compound	space group	system	theory	remark	result
Ag2Zn2TeO6	C2/m, monoclinic	p-type transport	r2SCAN + SOC	The undoped crystal's own electrons and holes change the coefficient by 10 μV/K or more up to 10¹⁸ per cm³ at 900 K, and the second set's often at heavier doping and lower temperature too. Those values hang on the gap, and on giving electrons and holes the same relaxation time. r2SCAN usually makes a gap too narrow. HSE06 gives these bands a gap of 2.12 eV	Seebeck coefficient S at T = 300 K and doping concentration 1e+18 cm⁻³ 628 μV/K; Seebeck coefficient S at T = 300 K and doping concentration 1e+19 cm⁻³ 430 μV/K; Seebeck coefficient S at T = 300 K and doping concentration 1e+20 cm⁻³ 236 μV/K; Seebeck coefficient S at T = 300 K and doping concentration 1e+21 cm⁻³ 72 μV/K
Ba2LuNbO6	Fm-3m	electrons	r2SCAN + SOC	-	peak τ-scaled power factor σS²/τ at 300 K 35 ×10¹⁰ W/(m K² s); peak τ-scaled power factor σS²/τ at 600 K 71 ×10¹⁰ W/(m K² s); peak τ-scaled power factor σS²/τ at 900 K 100 ×10¹⁰ W/(m K² s)
MnCo2Ga3	P4/mmm, tetragonal	-	DFT-r2SCAN	-	root-mean-square displacement of manganese along the c axis at 298 K 0.088 Å; rms vibrational amplitude of manganese in a direction perpendicular to c at 298 K 0.076 Å; root-mean-square displacement of cobalt along the c axis at 298 K 0.083 Å; rms vibrational amplitude of cobalt in a direction perpendicular to c at 298 K 0.070 Å; root-mean-square displacement of gallium along the c axis at 298 K 0.073 Å; rms vibrational amplitude of gallium in a direction perpendicular to c at 298 K 0.071 Å
Ba2ZnS3	Pnma, orthorhombic	-	r2SCAN+rVV10	-	vibrational Helmholtz free energy at 50 K 29 meV atom⁻¹; vibrational Helmholtz free energy at 100 K 25 meV atom⁻¹; vibrational Helmholtz free energy at 200 K 4 meV atom⁻¹; vibrational Helmholtz free energy at 298 K -28 meV atom⁻¹; vibrational Helmholtz free energy at 600 K -168 meV atom⁻¹; vibrational Helmholtz free energy at 1000 K -414 meV atom⁻¹